Compound & Symmetry & System & Method & Remark & Result \\
\hline
GaTeCl & - & 2D slab & AM05 & - & electron affinity 3.97 eV \\
Zn$_2$SiO$_4$ phase II & - & neutral V$_\text{Zn}$, supercell of 28 atoms & WC & doubtful & net spin moment of the cell 2 μB \\
C54 TiGe$_2$ (1 0 0) surface & Fddd, #70 & film 6.2 angstroms in thickness & PET-MAD-S 1.6 (machine-learned potential) & - & surface energy 1.60 J/m2 \\
HfGeO4 & C2/c & neutral Ge vacancy, 24-atom cell & r2SCAN & - & net spin moment of the cell 4 μB; largest spin moment on one atom 0.692 μB \\
ordered TiMoTe$_{0.5}$Se$_{3.5}$ & - & 2D slab & MACE-MPA-0 (machine-learned potential) & - & formation energy -0.79 eV/atom \\
ordered NiSe$_{0.5}$S$_{0.5}$ (11$\bar{2}$0) surface & P$\bar{6}$m2, #187 & film 3.6 angstroms in thickness & LDA & doubtful: it includes the strain energy of another functional's geometry & surface energy 0.45 J/m2 \\
ordered Sb$_2$Se$_{0.5}$STe$_{1.5}$ & Cm, #8 & - & SevenNet-l3i5 (machine-learned potential) & - & volume 31.6 Å³/atom \\
Tl$_3$AsSe$_2$S (0 1 0) surface & Cm, #8 & film 4.8 angstroms in thickness & WC & - & ionization energy 4.44 eV \\
Al$_{11}$La$_3$ & C2/m, #12 & Ge$_\text{Al}$ (12-fold site), 1 of 22 replaced & PBEsol & - & density of states within about 0.4 eV of the Fermi level 0.408 states/eV per atom \\
Sc$_2$YN$_3$ (10$\bar{1}$0) surface & P$\bar{3}$m1, #164 & film 5.6 angstroms in thickness & PET-OMat-S (machine-learned potential) & - & surface energy 2.65 J/m2 \\
Pb$_3$SnSSe$_2$Te & Pmmm, #47 & neutral Te$_\text{S}$, supercell of 32 atoms & PBE & doubtful: the k-points may have missed a band edge, or a crossing of bands & theoretical gap between filled and empty levels 0.041 eV \\
O3-TiNaO$_2$ & - & neutral V$_\text{Ti}$, supercell size: 28 atoms, reference: pure elements & PW91 & doubtful: it includes the strain energy of another functional's geometry & formation energy 1.13 eV \\